{"compound": "Cu₂(AsO₄)Cl", "space_group": "#11", "method": "r²SCAN+U", "quadrupole coupling size (Cl) [MHz]": 14.1, "highest NQR line (Cl) [MHz]": 7.51}
{"compound": "Nb5Pt3O", "space_group": "P63/mcm", "method": "DFT (r2SCAN)", "wavelength (dip in reflectance) [nm]": 460, "reflectance (dip in reflectance) [%]": 50}
{"compound": "KCaAlTe3", "space_group": "Cmcm", "method": "DFT (r2SCAN)", "r2SCAN gap without the coupling [eV]": 1.66}
{"compound": "Y₃Ir₂Sn₄ intermetallic", "space_group": "#12", "method": "DFT (r2SCAN)", "volume [Å³/atom]": 24}